DFT results

Within r²SCAN, TaNb2Sb in P42/mmc is found to have an interband ε_2 at 0.5 eV of 87, an interband ε_2 at 0.75 eV of 55, an interband ε_2 at 1 eV of 40, an interband ε_2 at 1.25 eV of 35, an interband ε_2 at 1.5 eV of 37 and an interband ε_2 at 2 eV of 26.

Within r2SCAN+U, Ba2MnB6O12 in R-3 is found to have an EFG V_zz (Ba) of 8.06 ×10²¹ V/m², an electric field gradient asymmetry η at the barium nucleus of 0.00, a magnitude of the Ba quadrupole coupling constant of 46.0 MHz, a frequency of the uppermost Ba NQR line of 23.0 MHz, an EFG V_zz (Mn) of -2.23 ×10²¹ V/m² and an electric field gradient asymmetry η at the manganese nucleus of 0.00.

Within r2SCAN shifted to the HSE06 gap, PrScTeO6 in P-31c is found to have a n(0) of 1.88, an optical permittivity ε_opt of 3.53, a n at 589 nm of 1.91, a long-wavelength Δn of 0.053, a birefringence at 589 nm of 0.057 and an Abbe number of 44.

Within HSE, KSrBO3 in P63/mmc is found to have a calculated direct gap E_g^dir of 4.54 eV and a calculated band gap with SOC of 4.54 eV.